Computed values

Q: What does DFT-r2SCAN give for the (110) surface of LaAlN2 (I-42d)?
A: The surface energy is 1.13 J/m².

Q: What does DFT-r2SCAN give for a (0001)-oriented GaNS2Zr2 surface (P-3m1)?
A: The surface energy is 0.34 J/m².

Q: What does DFT-r2SCAN give for a (100)-oriented BaN2O2Si2 surface (Pbcn)?
A: The surface energy is 0.74 J/m².

Task: estimate the DFT-r2SCAN result for a (10-13)-oriented CRe2 surface (P6_3/mmc).
Answer: surface energy 3.96 J/m²

Task: estimate the r²SCAN+rVV10 result for a (100)-oriented F53ISb18 surface (P1).
Answer: surface energy 0.34 J/m²

Task: estimate the DFT-r2SCAN result for a (11-1)-oriented BaO2Pb surface (C2/c).
Answer: surface energy 0.34 J/m²

Task: estimate the r²SCAN+rVV10 result for a (331)-oriented Ba6Po2Ru surface (Fm-3m).
Answer: surface energy 0.37 J/m²

Q: What does DFT-r2SCAN give for the (150) surface of Fe3Al2 (Pmmm)?
A: The surface energy is 1.92 J/m².

Task: estimate the r²SCAN+rVV10 result for the (11-20) surface of Zn2GeTe4 (P-3m1).
Answer: surface energy 0.22 J/m²

Q: What does r²SCAN+rVV10 give for the (015) surface of Ge2AsTe3 (Immm) (remark: perhaps lowered by a distortion)?
A: The surface energy is 0.25 J/m².

Task: estimate the DFT-r2SCAN result for a (10-13)-oriented Co3GaSc2 surface (P6_3/mmc).
Answer: surface energy 1.88 J/m²

Q: What does DFT-r2SCAN give for a (114)-oriented B2Co2U surface (I4/mmm)?
A: The surface energy is 2.31 J/m².

Task: estimate the DFT-r2SCAN result for the (30-34) surface of Ca5Si3 (P63/mcm).
Answer: surface energy 0.65 J/m²

Q: What does r²SCAN+rVV10 give for the (010) surface of Ag2CdGeTeSe3 (Cm)?
A: The surface energy is 0.52 J/m².

Q: What does r²SCAN+rVV10 give for a (20-23)-oriented KTaTe2 surface (P6_3/mmc) (remark: perhaps lowered by a distortion)?
A: The surface energy is 0.47 J/m².

Q: What does DFT-r2SCAN give for a (211)-oriented RuV6W surface (I4/mmm)?
A: The surface energy is 3.29 J/m².

Q: What does DFT-r2SCAN give for a (0001)-oriented CMn2Zn surface (P6_3/mmc)?
A: The surface energy is 1.75 J/m².

Task: estimate the r²SCAN+rVV10 result for the (001) surface of Ag2HgSnSe2S2 (C2).
Answer: surface energy 0.41 J/m²

Task: estimate the DFT-r2SCAN result for a (314)-oriented Cu3Ir8Li4Sb4Sc3Sn6Zr7 surface (Cm) (remark: may be polar).
Answer: surface energy 1.57 J/m²

Task: estimate the r²SCAN+rVV10 result for the (041) surface of Cu2Hg2CdBe3Al2Te10 (C2).
Answer: surface energy 0.48 J/m²

Task: estimate the r²SCAN+rVV10 result for a (001)-oriented Bi4La2O8Te surface (P4/mmm) (remark: may be polar).
Answer: surface energy 0.70 J/m²

Q: What does r²SCAN+rVV10 give for the (310) surface of Cu3TaTe2Se2 (F-43m)?
A: The surface energy is 0.74 J/m².

Task: estimate the DFT-r2SCAN result for a (100)-oriented AgF8InZr surface (P-1).
Answer: surface energy 0.46 J/m²

Q: What does r²SCAN+rVV10 give for the (110) surface of Be3Se2S (Cmc21)?
A: The surface energy is 0.68 J/m².

Q: What does DFT-r2SCAN give for a (211)-oriented Pb15RhS32 surface (I4)?
A: The surface energy is 0.38 J/m².

Q: What does DFT-r2SCAN give for a (100)-oriented AuCO3 surface (Cmcm) (remark: perhaps lowered by a distortion)?
A: The surface energy is 0.09 J/m².

Q: What does DFT-r2SCAN give for a (0001)-oriented B3Ga2MgTi surface (P-3m1)?
A: The surface energy is 0.41 J/m².

Q: What does DFT-r2SCAN give for the (01-1) surface of Na2Ba3Sr3Ca2B6N12 (P-1) (remark: may be polar)?
A: The surface energy is 1.20 J/m².

Q: What does DFT-r2SCAN give for the (010) surface of Pt4AlSnGe2 (Cmc21)?
A: The surface energy is 1.26 J/m².

Q: What does DFT-r2SCAN give for a (30-32)-oriented Ag8Ba3Pt7 surface (P-62m)?
A: The surface energy is 1.18 J/m².

Task: estimate the r²SCAN+rVV10 result for a (010)-oriented Al2MgSeTe3 surface (Aem2).
Answer: surface energy 0.49 J/m²

Task: estimate the DFT-r2SCAN result for a (100)-oriented N2O3Zr8 surface (C2/m).
Answer: surface energy 1.65 J/m²